First-principles data

TiGeSi in F222, uniaxial strain ∥ [100]: +1.5% by DFT (PBEsol) => length of lattice vector a 4.955 Å, unit cell dimension b 8.351 Å, c lattice constant 8.598 Å, density 5.548 g/cc, mean nearest-neighbor separation 2.575 Å, shortest Si–X distance (X in the first shell) 2.574 Å
Ge3Si in P-6m2 by DFT (PBEsol) => length of lattice vector a 3.960 Å, c lattice constant 13.05 Å, density 4.609 g/cc, mean nearest-neighbor separation 2.416 Å
MgZn2O3 in P3m1 by DFT (PBE) => length of lattice vector a 3.270 Å, c lattice constant 7.970 Å, density 4.569 g/cc, mean nearest-neighbor separation 1.995 Å, shortest O–X distance (X in the first shell) 1.987 Å, maximum first-shell bond length around oxygen 2.008 Å
Sr3Ru2O5Br2 in I4/mmm, +3% biaxial strain in the (001) plane by DFT (PBEsol) => length of lattice vector a 4.082 Å, c lattice constant 24.01 Å, density 5.850 g/cc, mean nearest-neighbor separation 2.298 Å, shortest Sr–X distance (X in the first shell) 2.511 Å, maximum first-shell bond length around strontium 2.912 Å